Simulation summary

α-CV2(001) slab, 12.5 Å thick film
functional: DFT (PBEsol)
near-Fermi-level density of states (DOS, window half-width ≈ 0.2 eV): 0.504 states/eV per atom

ordered W0.5Mo1.5N (P-4m2, no. 115), neutral nitrogen interstitial, relative to the pure elements, supercell of 24 atoms
functional: DFT (PBEsol)
defect formation enthalpy ΔHf: -0.60 eV

L12 Pt3Sn (Pm-3m), (111) surface, 4.6 Å film
functional: DFT (PBEsol)
work function Φ: 5.14 eV

NiAs-type IrSn (P63/mmc), (110) surface, 10.4 Å film
functional: WC
near-Fermi-level density of states (DOS, window half-width ≈ 0.2 eV): 0.422 states/eV per atom

Mn6Co5Pt (Immm)
functional: r2SCAN meta-GGA
near-Fermi-level density of states (DOS, window half-width ≈ 0.4 eV): 0.734 states/eV per atom
spin polarisation in the vicinity of the Fermi level: 61.26 %
largest atomic spin magnetic moment: 3.278 μ_B

Mg1 S1 Se2 Zn2 (P3m1, no. 156)
functional: PET-MAD-S 1.6 (machine-learned potential)
atomic volume: 22.7 A^3/atom

In1 Mg1 Zr2(100) slab (I4/mmm, no. 139), 10.9 Å thick film
functional: DFT (PBEsol)
work function Φ: 3.88 eV

Hf3 N1 Zn3 (Fd-3m, no. 227), cobalt substitutional on zinc (12-fold site), 1 in every 12 substituted
functional: DFT (PBEsol)
energy of substitution: -0.06 eV